Computed values

According to ωB97M-V//ωB97X-D3(BJ), the gas-phase dissociation RuOI2⁻ → RuOI + I⁻ (remark: not checked against measurements; unsure, as CCSD(T) disagrees; a ground state's spin is unsure) has an E_diss at 0 K of 2.63 eV.
At the ωB97M-V//ωB97X-D3(BJ) level, the gas-phase dissociation InMe3(NMe3)⁺ → InMe3 + NMe3⁺ (remark: not checked against measurements) shows an E_diss at 0 K of 1.17 eV.